formula	theory	remark	result
Al diffusion along the (11-22)[1-100] symmetric tilt grain boundary in hcp Ru	RPBE	the same calculation in r2SCAN missed its lab check	energy of substitutional Al relative to the lowest-energy Al configuration there 0.00 eV; energy of the Al_Ru–V_Ru pair relative to the most stable Al state there 2.01 eV
Al diffusion along the Σ19 (331)[1-10] symmetric tilt grain boundary in fcc Cu	DFT (r2SCAN)	this method missed its lab check	energy of substitutional Al relative to the lowest-energy Al configuration there 0.00 eV; energy of the Al_Cu–V_Cu pair relative to the most stable Al state there 0.74 eV; Al interstitial(cy) energy relative to the Al ground-state configuration there 0.78 eV
Al diffusion along the Σ5 (310)[001] symmetric tilt grain boundary in fcc Ir	DFT (r2SCAN)	this method missed its lab check	energy of substitutional Al relative to the lowest-energy Al configuration there 0.00 eV; energy of the Al_Ir–V_Ir pair relative to the most stable Al state there 1.30 eV; Al interstitial(cy) energy relative to the Al ground-state configuration there 0.72 eV